Calculations on ZnSe (uniaxially strained by -1.5% along [001]) with r2SCAN+D3(BJ)-ATM yield an E_strained − E_unstrained of 0.791 meV/atom and a uniaxial stress (+ tensile, − compressive) of -0.737 GPa.

Calculations on chalcopyrite ZnSiN2 ((110) biaxial strain, ε = +1%) with r2SCAN yield an E_strained − E_unstrained of 2.865 meV/atom and a mean biaxial stress (tension positive) of 4.441 GPa.